DFT results

Calculations on Na2CdSiSe4 (space group I-42m) with r²SCAN+rVV10, Reuss's bound at 300 K yield a Reuss bulk modulus at room temperature from dispersion-corrected r2SCAN of 28 GPa.
With r²SCAN+rVV10, Reuss's bound at 300 K, we obtain for K3BaSbTe (space group P-6m2) a Reuss bulk modulus at room temperature from dispersion-corrected r2SCAN of 18.5 GPa.
Calculations on AcTeBr (space group P4/nmm) with r²SCAN+rVV10, Reuss's bound at 300 K yield a Reuss bulk modulus at room temperature from dispersion-corrected r2SCAN of 51.3 GPa.